{"compound": "low-density amorphous InGaZnO4 (mass density 5.53 g/cm³) containing an H_i defect", "system": "model 8 (168 atoms/cell), Fermi level at EC, reservoir ½H2", "method": "r2SCAN", "remark": "a learned potential made the glass; the activation energy is too high, to judge by measurements", "combined formation (lowest) and long-range migration energy, E_f + Eb, in the +1 charge state [eV]": 0.26}
{"compound": "a-In-Ga-Zn-O (In:Ga:Zn = 3:2:1) containing an H_i defect", "system": "model 7 (174 atoms/cell), Fermi level at EC, reservoir ½H2", "method": "HSE06", "remark": "a learned potential made the glass; the activation energy is too high, to judge by measurements", "combined formation (lowest) and long-range migration energy, E_f + Eb, in the +1 charge state [eV]": 0.17}
{"compound": "oxygen vacancy in amorphous mixed Ga–Zn oxide, metal ratio Ga:Zn = 1:1", "system": "model 4 (162 atoms/cell), Fermi level at EC, reservoir ½O2", "method": "HSE06", "remark": "a learned potential made the glass; not checked against measurements; corrected for the glass's own relaxation", "combined formation (lowest) and long-range migration energy, E_f + Eb, in the +2 charge state [eV]": 4.98}
{"compound": "V_O in amorphous In-Ga-Zn-O (In:Ga:Zn = 3:1:1 at. ratio)", "system": "model 5 (168 atoms/cell), Fermi level at EC, reservoir ½O2", "method": "HSE06 (relaxed in HSE06)", "remark": "a learned potential made the glass; not checked against measurements; corrected for the glass's own relaxation", "combined formation (lowest) and long-range migration energy, E_f + Eb, in the +2 charge state [eV]": 3.01}
{"compound": "an O vacancy in amorphous In-Ga-Zn oxide (In:Ga:Zn = 2:3:1)", "system": "mean over samples, Fermi level at the conduction band minimum, against ½O2", "method": "r2SCAN", "remark": "a learned potential made the glass; not checked against measurements", "combined formation (lowest) and long-range migration energy, E_f + Eb, in the +2 charge state [eV]": 3.47}
{"compound": "an O vacancy in amorphous In-Ga oxide (In:Ga = 1:1)", "system": "180-atom sample no. 4, Fermi level at the conduction band minimum, against ½O2", "method": "r2SCAN", "remark": "a learned potential made the glass; not checked against measurements; corrected for the glass's own relaxation", "combined formation (lowest) and long-range migration energy, E_f + Eb, in the +2 charge state [eV]": 3.25}
{"compound": "V_O in amorphous In-Ga-Zn-O (In:Ga:Zn = 1:3:2 at. ratio)", "system": "model 3 (168 atoms/cell), Fermi level at EC, reservoir ½O2", "method": "r2SCAN", "remark": "a learned potential made the glass; not checked against measurements", "combined formation (lowest) and long-range migration energy, E_f + Eb, in the +2 charge state [eV]": 3.87}
{"compound": "oxygen vacancy in amorphous mixed In–Zn oxide, metal ratio In:Zn = 1:2", "system": "model 3 (156 atoms/cell), Fermi level at EC, reservoir ½O2", "method": "r2SCAN", "remark": "a learned potential made the glass; not checked against measurements", "combined formation (lowest) and long-range migration energy, E_f + Eb, in the +2 charge state [eV]": 2.60}